Calculated properties

compound	case	functional	remark	result
otherwise clean Ge(001)-2×1 with its in-plane lattice constant strained by +1.5%	reaction BH2* → BH* + H* (decomposition of an adsorbed fragment; the group's H moves to a surface Ge atom that is three or more bonds from its site, and its B atom bonds to a surface Ge atom that is bonded to its site) at the two atoms of one dimer (Ge-BH2 and Ge-H), lateral cell area of 2.64 nm²	r²SCAN+rVV10	the surface rearranged as it relaxed	ZPE contribution to the activation energy -0.12 eV; zero-point vibrational energy (ZPVE) correction to the reaction energy -0.05 eV
(100)-oriented Si0.5Ge0.5 with a 2×1 surface whose dimer atoms each carry one H	etch step (*Si)2Si(OH)2 + H2O(g) → (*Si)Si(OH)3 + *SiH (H2O breaking the Si-Si back bond; once the site has reacted with 1 H2O), silicon atom with starting bonds of 1.64 and 1.65 Å to oxygen and 2.36 and 2.36 Å to silicon, losing the 2.36 Å bond, 1.22 nm² simulation cell	r²SCAN+rVV10	one random arrangement of the alloy	ZPE(TS) − ZPE(adsorbed reactant) -0.01 eV; zero-point energy difference, transition state minus isolated reactants 0.09 eV; vibrational zero-point correction to ΔE_ads of the unreacted molecule 0.1 eV; vibrational zero-point correction to the product energy with respect to the infinitely separated reactants 0.02 eV